Computed values

Task: estimate the r²SCAN+rVV10 result for trigonal HfMoPtS$_{6}$ [P3m1].
Answer: theoretical electronic band gap 0.00 eV

Task: estimate the DFT-PBEsol result for CsK2Cl3 [P-3m1].
Answer: theoretical electronic band gap 4.95 eV

Q: What does HISS give for orthorhombic C$_{2}$IrPtSr$_{2}$ [Pmmm]?
A: The theoretical electronic band gap is 0.00 eV.

Q: What does DFT-PBEsol give for tetragonal CdLi$_{2}$SnTe$_{4}$ [I-42m]?
A: The theoretical electronic band gap is 0.78 eV.

Task: estimate the hybrid DFT (HSE06) result for orthorhombic CaGe$_{2}$Y [Amm2] (on the lattice of CaYSi2).
Answer: theoretical electronic band gap 0.00 eV

Task: estimate the vdW-DF-cx result for tetragonal Pt$_{4}$Sn [I4/m].
Answer: theoretical electronic band gap 0.00 eV

Task: estimate the r²SCAN+SOC result for Au5Cu [P-3m1].
Answer: theoretical electronic band gap 0.00 eV

Q: What does SG4 give for monoclinic CuInPd [C2/m] (on the lattice of PtPdIn)?
A: The theoretical electronic band gap is 0.00 eV.

Q: What does evGW0@r²SCAN give for monoclinic H$_{2}$NNa [P2$_{1}$/m]?
A: The theoretical electronic band gap is 5.05 eV.

Q: What does DFT (LDA) give for hexagonal AlNiY [P-62m]?
A: The theoretical electronic band gap is 0.00 eV.

Q: What does DFT (r2SCAN) give for AsGa?
A: The theoretical electronic band gap is 0.96 eV.
As measured, AsGa (F-43m) has a band gap of 1.43 eV (zincblende).

Q: What does B1WC give for monoclinic O$_{5}$Sc$_{2}$Sr$_{2}$ [C2/m] (at 2.5 GPa)?
A: The theoretical electronic band gap is 4.72 eV.

Task: estimate the hybrid DFT (HSE06) result for tetragonal Ag$_{2}$CuGeS$_{4}$ [I-4] (on the lattice of Ag2CuSiS4).
Answer: theoretical electronic band gap 0.00 eV

Q: What does optB88-vdW give for trigonal AlAs$_{2}$Bi$_{2}$In$_{3}$ [P3m1] (on the lattice of In3AlAs2Sb2)?
A: The theoretical electronic band gap is 0.00 eV.

Task: estimate the MS0 result for rhombohedral MgS$_{2}$ [R-3m].
Answer: theoretical electronic band gap 1.96 eV

Task: estimate the BEEF-vdW result for trigonal MoZr$_{2}$ [P-3m1].
Answer: theoretical electronic band gap 0.00 eV

Q: What does hybrid DFT (HSE06) give for Au3SbSe4 [I-42m]?
A: The theoretical electronic band gap is 0.00 eV.

Task: estimate the r²SCAN+D3(BJ) result for cubic CuSbSn [F-43m].
Answer: theoretical electronic band gap 0.00 eV

Task: estimate the B3LYP result for Ca2NI [P63/mmc] (+2% biaxial strain in the (10-10) plane).
Answer: theoretical electronic band gap 3.77 eV

Task: estimate the hybrid DFT (HSE06) result for NaLi3S2 [P-4m2].
Answer: theoretical electronic band gap 4.48 eV

Q: What does hybrid DFT (HSE06) give for trigonal As$_{2}$Li$_{2}$RbSc [P-3m1]?
A: The theoretical electronic band gap is 1.48 eV.

Q: What does hybrid DFT (HSE06) give for Nb2GaC [R-3m]?
A: The theoretical electronic band gap is 0.00 eV.

Q: What does hybrid DFT (HSE06) give for monoclinic AsGaNa [C2/m]?
A: The theoretical electronic band gap is 0.64 eV.

Q: What does AM05 give for orthorhombic CVZr [Cmmm]?
A: The theoretical electronic band gap is 0.00 eV.

Q: What does MS2 give for orthorhombic Mg$_{3}$STe$_{2}$ [Imm2]?
A: The theoretical electronic band gap is 2.62 eV.

Task: estimate the DFT (LDA) result for AgSb2F12 [P-1].
Answer: theoretical electronic band gap 0.00 eV

Q: What does PBE0 give for cubic LiOsPbTa [F-43m]?
A: The theoretical electronic band gap is 1.98 eV.

Q: What does HISS give for SrYAuSe3 [Cmcm]?
A: The theoretical electronic band gap is 2.38 eV.

Q: What does AM05 give for ZnMnSn [P4/nmm] (remark: not the ground state)?
A: The theoretical electronic band gap is 0.00 eV.

Task: estimate the DD-r²SCANH result for trigonal O$_{6}$PbSW [P3] (on the lattice of BaSWO6).
Answer: theoretical electronic band gap 5.16 eV

Q: What does M05-2X give for stannite Cu2ZnGeS4 [I-42m] (-1.5% biaxial strain in the (001) plane, other dimensions held)?
A: The theoretical electronic band gap is 4.60 eV.
Experiment gives unstrained Cu2ZnGeS4 (stannite, I-42m) a band gap of 2.25 eV (300 K, direct).

Q: What does DFT (r2SCAN) give for CaCdCu4O6 [Pmm2] (+1.5% biaxial strain in the (100) plane)?
A: The theoretical electronic band gap is 0.00 eV.